Calculations on Ga₂Al₆N₄Sb₃As (Cm, #8) with GGA-PBEsol (remark: doubtful: the cell and its end members may not have kept one structure) yield an energy of mixing from GaAl3N2Sb2 and GaAl3N2As2 in the Cmm2 structure of 19.21 meV/atom.
With PET-OMat-S (machine-learned potential), we obtain for GaAl₃N₂SbAs (Cm, #8) (remark: doubtful: the cell and its end members may not have kept one structure) an energy of mixing from GaAl3N2Sb2 and GaAl3N2As2 in the Cmm2 structure of 21.91 meV/atom.